[hybrid DFT (HSE06)] Hg2Br3F [No. 12]: calculated smallest direct band-gap energy Eg,dir = 3.47 eV, calculated band gap including spin-orbit coupling = 3.19 eV, calculated smallest direct gap including spin–orbit coupling (SOC) = 3.38 eV
[r2SCAN+rVV10] ZnBrCl [Cmc21]: absolute value of the nuclear quadrupole coupling constant of bromine = 201 MHz, highest NQR transition frequency for Br = 105 MHz, principal EFG component Vzz at the Cl site = -11.6 ×10²¹ V/m², EFG asymmetry (Cl) = 0.98, absolute value of the nuclear quadrupole coupling constant of chlorine = 22.9 MHz, highest NQR transition frequency for Cl = 13.1 MHz
[hybrid DFT (HSE06)] NiTlNaF6 [No. 163]: maximum magnitude of the atomic-sphere moment μ(Ni) = 1.76 Bohr magnetons
[r2SCAN+rVV10] Y8GeSb5 [No. 82]: unscreened plasma frequency = 1.63 eV, rms Fermi velocity ⟨v_F²⟩^(1/2) = 2.12 ×10⁵ m/s, bulk resistivity × electron mean free path = 43.7 ×10⁻¹⁶ Ω m², plasma frequency along the direction where it is lowest = 1.54 eV, largest principal value of ωp = 1.67 eV, ρ0λ along the best axis = 42.1 ×10⁻¹⁶ Ω m²
[r2SCAN+rVV10] Ba6GeP2 [No. 12]: Ba–P nearest-neighbor distance = 3.11 angstrom, Ba–Ge nearest-neighbor distance = 3.44 angstrom
[hybrid DFT (HSE06)] Pd2AsTe [No. 14]: calculated band gap including spin-orbit coupling = 0.00 eV
[r2SCAN+U] W8Sn5O22 [No. 176]: K0 = 74 GPa
[r2SCAN+rVV10] Hg2CaBr6 [No. 15]: average Bader volume per Ca atom = 13.8 Å^3, average Bader volume per Hg atom = 26.0 Å^3, average Bader volume per Br atom = 37.5 Å^3